{"compound": "gas-phase dissociative electron attachment e⁻ + GaMe2(NEtMe) → GaMe2 + NEtMe⁻", "method": "PBE0-D3(BJ)//ωB97X-D3(BJ)", "remark": "not checked against measurements", "thermochemical threshold energy at 0 K [eV]": 2.74}
{"compound": "gas-phase dissociative electron attachment e⁻ + FeCpH → FeH⁻ + Cp", "method": "PBE0-D3(BJ)//ωB97X-D3(BJ)", "remark": "not checked against measurements", "thermochemical threshold energy at 0 K [eV]": 2.86}
{"compound": "dissociative electron attachment to gas-phase BH₂(SiH₃) producing BH₂⁻ and SiH₃", "method": "r2SCAN-D4//ωB97X-D3(BJ)", "remark": "not checked against measurements; a ground state's spin is unsure", "thermochemical threshold energy at 0 K [eV]": 2.91}
{"compound": "dipolar dissociation (DD) channel e⁻ + BF₂(NH₂) → F⁻ + [BF(NH₂)]⁺ + e⁻ (gas phase)", "method": "r2SCAN-D4//ωB97X-D3(BJ)", "remark": "not checked against measurements", "thermochemical threshold energy at 0 K [eV]": 11.18}